Relaxed structures from a DFT study of MgCp2 adsorbed on a free monolayer of h-BN

They can include metastable forms and reference structures, such as a clean host or a free molecule. Learned potentials proposed many of the starting structures, and made any amorphous part.

A slab (B25C10H10MgN25), relaxed in r2SCAN+rVV10 with the first atom held:
71
Lattice="12.5026 0 0 -6.2513 10.8276 0 0 0 21" pbc="T T F"
B 0 1.444 5.028
N 1.248 0.724 5.003
N 3.749 0.723 5.037
N 11.25 0.724 5.027
B 2.496 1.444 5.033
N -0.002 2.889 5.033
N 2.498 2.889 5.038
B 1.248 3.609 5.045
N -3.753 9.385 5.032
N 6.249 9.385 5.027
B -5.003 10.11 5.027
B -2.504 10.108 5.044
B 5.001 10.108 5.037
N 6.249 0.723 5.071
N 8.75 0.723 5.068
B 4.997 1.445 5.058
B 7.499 1.445 5.073
B 10.002 1.444 5.052
N 4.999 2.889 5.067
N 7.499 2.889 5.077
N 10 2.889 5.064
B -1.251 3.61 5.054
B 3.747 3.61 5.058
B 6.249 3.611 5.075
B 8.75 3.611 5.073
N -1.252 5.054 5.069
N 1.248 5.054 5.067
N 3.748 5.054 5.071
N 6.249 5.055 5.077
N 8.75 5.055 5.076
B -2.502 5.776 5.071
B -0.002 5.776 5.07
B 2.498 5.776 5.071
B 4.999 5.776 5.073
B 7.499 5.777 5.073
N -2.503 7.22 5.068
N -0.002 7.22 5.076
N 2.498 7.22 5.076
N 4.999 7.22 5.068
N 7.499 7.22 5.065
B -3.753 7.944 5.053
B -1.253 7.942 5.07
B 1.248 7.942 5.076
B 3.749 7.942 5.068
B 6.249 7.944 5.052
N -1.253 9.386 5.067
N 1.248 9.386 5.077
N 3.749 9.386 5.063
B -0.003 10.107 5.071
B 2.499 10.107 5.069
C 0.086 0.144 8.221
H -0.418 2.318 8.243
H -4.763 9.236 8.191
C -4.913 10.305 8.23
H 5.366 10.5 8.174
H 3.423 0.275 8.274
C 2.358 0.462 8.272
C 0.332 1.541 8.256
C 1.737 1.737 8.288
H 2.245 2.691 8.305
Mg 1.13 0.63 10.24
C -0.12 0.533 12.192
H 11.303 0.486 12.179
C 0.661 1.716 12.235
H 6.727 9.211 12.171
H -3.26 10.154 12.249
C -5.488 10.252 12.188
C -4.16 10.749 12.228
C 2.027 1.338 12.258
H 2.872 2.01 12.305
H 0.281 2.727 12.262

A slab (B25C10H10MgN25), relaxed in r2SCAN+rVV10 with the first atom held:
71
Lattice="12.5026 0 0 -6.2513 10.8276 0 0 0 21" pbc="T T F"
B 0 1.444 5.028
N 1.251 0.721 5.046
N 3.752 0.721 5.046
N 6.253 0.721 5.028
N 8.753 0.721 4.998
N 11.254 0.721 5.016
B 2.501 1.443 5.045
B 5.002 1.443 5.034
B 7.504 1.444 5.002
B 10.003 1.446 5.002
N 0.001 2.887 5.02
N 2.501 2.887 5.045
N 5.002 2.887 5.031
N 7.502 2.887 4.985
N 10.003 2.887 4.974
B -1.252 3.607 5.007
B 1.25 3.608 5.035
B 3.752 3.608 5.041
B 6.254 3.608 5.011
B 8.754 3.608 4.989
N -1.249 5.053 5.006
N 1.251 5.052 5.042
N 3.752 5.052 5.045
N 6.252 5.052 5.026
N 8.752 5.053 4.989
B -2.5 5.772 5.008
B -0.001 5.773 5.029
B 2.501 5.774 5.045
B 5.003 5.774 5.039
B 7.504 5.773 5.015
N -2.5 7.217 5.033
N 0.001 7.218 5.04
N 2.501 7.218 5.046
N 5.002 7.218 5.044
N 7.503 7.218 5.034
B -3.75 7.939 5.037
B -1.25 7.939 5.038
B 1.251 7.94 5.042
B 3.752 7.94 5.043
B 6.253 7.94 5.041
N -3.75 9.383 5.047
N -1.249 9.383 5.044
N 1.251 9.384 5.037
N 3.752 9.384 5.036
N 6.252 9.384 5.044
B -5 10.105 5.045
B -2.5 10.105 5.045
B 0.001 10.106 5.035
B 2.502 10.107 5.023
B 5.002 10.107 5.031
H 7.706 3.727 8.128
H 8.477 1.152 8.204
C 9.131 2.012 8.222
C 8.725 3.37 8.182
C 9.891 4.178 8.203
H -2.586 5.257 8.165
H 11.164 1.091 8.287
C 10.549 1.98 8.267
C -1.485 3.318 8.254
H -0.449 3.629 8.262
Mg 9.795 3.012 10.213
H 7.429 2.909 12.113
C 8.506 2.978 12.145
H 8.868 5.179 12.126
H 9.14 0.84 12.23
C 9.409 1.886 12.206
C 10.727 2.409 12.25
C -1.865 3.824 12.216
C 9.265 4.175 12.151
H -0.866 1.831 12.315
H -1.034 4.513 12.251
